First-principles data

Within rev-vdW-DF2, Al centre with 2 CH₃CH(CH₂)CH₃ groups adsorbed at the Al/Co-terminated (110) face of CoAl is found to have a closest Al(ads)–Co(surf) contact of 2.34 Å, an intra-adsorbate Al–C bond length of 2.00 Å, a max. C-C bond length (adsorbate) of 1.53 Å and an intra-adsorbate C–H bond length of 1.15 Å.